DFT results

the reaction Mo((CH3)3CN)2Cl* → Mo((CH3)3CN)Cl* + (CH3)3CN* on Mo(110)
functional: RPBE//rev-vdW-DF2
remark: this method puts whole depositions too far uphill
reaction energy at infinite separation of the adsorbed species: -1.18 eV

a free-standing (111) film of 4 cation layers cut from polar orthorhombic (Pca21) ZrO2, polar axis c, with 1 × (OH⁻ added on the positive face and H⁺ added on the negative face) per 46 Å² cell
functional: r2SCAN+rVV10
remark: not checked against measurements
d_avg(OH–cation) for 2-fold coordination at the negative polar surface: 2.22 Å
mean Bader charge of μ_2-OH on the face at the negative end of the polarization: -0.72 e

self-trapped holes (a peroxide at charge +2) in amorphous In-Zn oxide (In:Zn = 2:1), on atoms within a few Å of an O site at the top of the valence band, originally bonded to Zn at 1.89 Å, Zn at 1.90 Å, Zn at 1.94 Å, Zn at 2.02 Å
functional: r²SCAN
remark: a learned potential made the glass; not checked against measurements, and a related check on crystals missed; a single hole may be bound too weakly; one site in one model; includes a lasting rearrangement of the glass; a lower form of another sort isn't counted
Ec − ε(2+/+): 0.58 eV
ε(2+/+) − Ev: 0.31 eV

one Cu atom on free-standing nanoporous graphene with a pore made by removing one carbon hexagon, its 6 rim atoms replaced by N, where it lands, in a periodic sheet of 66 atoms
functional: r2SCAN+rVV10
Φ (atom side): 4.03 eV

θ-CuAl₂ in I4/mcm
functional: r²SCAN
remark: not checked against measurements
electron-phonon interaction constant lambda: 0.405
transport electron-phonon coupling constant λtr along a: 0.371
λtr,c: 0.404
logarithmic average phonon frequency ω_log: 21.2 meV

gas-phase reaction VCp2 + NH3 → VCp(NH2) + CpH
functional: transition-state theory on PBE0-D3(BJ)
remark: not checked against measurements; the saddle lies below the separated products; the barrier from the reactants' complex may be much higher
log10(k_obs/s⁻¹) under pseudo-first-order conditions, 100 Pa co-reactant, 200 °C: -12.9
log10(k_obs/s⁻¹) under pseudo-first-order conditions, 100 Pa co-reactant, 300 °C: -10.0
log10(k_obs/s⁻¹) under pseudo-first-order conditions, 100 Pa co-reactant, 400 °C: -7.9

amorphous InGaZnO4, O atom (neighbours Ga at 1.85 Å (which has 4 O), Ga at 1.89 Å (4 O), In at 2.15 Å (6 O); 2.51 Å from the defect) at an O vacancy (charge +2; the missing O was bonded to 2 Ga and 1 Zn; nearest metals Zn at 1.6 Å, Ga at 2.3 Å, Ga at 2.3 Å, Ga at 2.6 Å and Ga at 3.2 Å)
functional: r²SCAN
remark: such values missed their lab check; a learned potential made the glass
C_Q (e²qQ/h) of ¹⁷O: 4.37 MHz
EFG asymmetry parameter η: 0.45

SiOCH model surface of methylated a-SiO₂ (2.8 Si-CH₃/nm², 1.4 OH/nm²), reaction O-H* + Ru(cymene)(chd) → O-Ru(chd)(cymene·H)* (Ru(cymene)(chd) = (1,3-cyclohexadiene)(p-cymene)ruthenium) at a full inhibitor layer of (dimethylamino)trimethylsilane (bound by SiMe3(NMe2) + H* → SiC3H9* + C2H7N; 0.7 per nm²), 1.45 nm² cell, gas at 10 Pa
functional: transition-state theory on r2SCAN+rVV10
remark: not checked against measurements; an unconfirmed saddle; one patch of a glass that a learned potential made; the product can fall back, so it assumes a further step that takes 1 s; the slab may have a lower form; with estimated vibrations
log10 of the net turnover frequency in s⁻¹ at 150 °C, neglecting competing reactions: -24.0
log10 of the net turnover frequency in s⁻¹ at 250 °C, neglecting competing reactions: -22.6
log10 of the net turnover frequency in s⁻¹ at 350 °C, neglecting competing reactions: -21.6

pristine p(2×2)-reconstructed Ge(100) with buckled dimers, N atom (bonded to 2 C, and to Ge of the surface) of intact adsorbed pyridine, coverage 0.78 per nm²
functional: r2SCAN ΔSCF on r2SCAN+rVV10 geometries
remark: less sure, as electrons probably drifted into a level that the hole pulls down
N 1s binding energy (referenced to the vacuum level of the adsorbate-free surface, calibrated to one measured line): 405.08 eV

Si, substitutional B adjacent to substitutional Al (B_Si–Al_Si), in its lowest form at each charge
functional: HSE06
lowest eigenvalue of the elastic dipole tensor in charge state -1, with the Fermi level at the VBM (positive for lattice expansion): -10.7 eV
median eigenvalue of Pij for q = -1 and EF = Ev (positive = lattice expansion): -5.6 eV
P1 in the -1 charge state for EF = Ev (elastic dipole principal values ordered P1 ≥ P2 ≥ P3, positive for dilatation of the crystal): -5.6 eV

the reaction Ru(EtCp)(dmpd)* → Ru(dmpd)* + (EtCp)* on Ru(0001) precovered with 5.0 O per nm², 1.59 nm² cell, dmpd: 2,4-dimethylpentadienyl
functional: r2SCAN+rVV10//rev-vdW-DF2
remark: the same calculation in rev-vdW-DF2 missed its lab check on clean surfaces' barriers; the saddle is mainly another motion than the bond's breaking; the clean surface's value is doubtful
transition-state energy relative to that on the clean surface, both referenced to the gas phase: 0.94 eV

dissociative electron ionisation of isolated Re(OH) (products: Re⁺, OH, 2 e⁻)
functional: CCSD(T)//ωB97X-D3(BJ)
remark: not checked against measurements; includes a large, rough spin-orbit shift
thermochemical reaction threshold ΔE(0 K): 11.13 eV

gas-phase reaction In(iPr-fmd)3 + HF → InF(iPr-fmd)2 + HiPr-fmd, iPr-fmd: N,N'-diisopropylformamidinato
functional: r2SCAN-D4//PBE0-D3(BJ)
remark: not checked against measurements
enthalpy of reaction at 298 K: -0.9 kJ mol⁻¹

elementary step CHNH₂* + * → CNH₂* + H* on Al₃Ta(110) with Al termination
functional: harmonic transition-state theory on optB88-vdW//rev-vdW-DF2
remark: the same calculation in rev-vdW-DF2 missed its lab check on barriers
lg(k_fwd/s⁻¹) at 200 °C: 5.4
lg(k_fwd/s⁻¹) at 300 °C: 6.9
lg(k_fwd/s⁻¹) at 400 °C: 7.9
300 °C reverse rate constant per site at unit coverages, log10(k/s⁻¹): 12.4

Rh(acac)3 adsorbed on Rh(111) precovered with 3.8 NH per nm², 1.57 nm² cell, acac: acetylacetonate
functional: rev-vdW-DF2
remark: this method missed its lab check on clean surfaces
adsorbate binding energy (negative = attractive): -1.42 eV
change in adsorption energy relative to the clean surface (positive = weaker binding): 1.02 eV

the gas-phase dissociative electron attachment e⁻ + CH2=C=O → CH2C⁻ + O, parent molecule: ketene
functional: PBE0-D3(BJ)//ωB97X-D3(BJ)
remark: not checked against measurements
thermochemical reaction threshold ΔE(0 K): 6.84 eV